Computed values

* fcc Cu with interstitial H at its Σ5 (310)[001] symmetric tilt grain boundary, uniaxial tensile strain along the GB normal at 0 K with fixed transverse dimensions, one hydrogen atom per 0.20 nm² of GB, bicrystal of 40 sites, 3.6 Å wide at its narrowest, 12 Å between GBs, strain measured from the undoped bicrystal's length: DFT (r2SCAN) (remark: not fully relaxed) largest interstitial hole radius at 21% strain, measured to the nearest atom centre 2.7 angstrom, maximum relative lateral slip of neighbor atoms at 21% strain 1.6 angstrom